Calculated properties

PET-OMAD-S+D3(BJ) (machine-learned potential) run on ordered YSc0.5In0.5N2 (I4/mmm), +1% equibiaxial strain in (110) (remark: without LO-TO splitting) finished: highest phonon wavenumber at q = 0 (without LO–TO splitting) = 517 cm^-1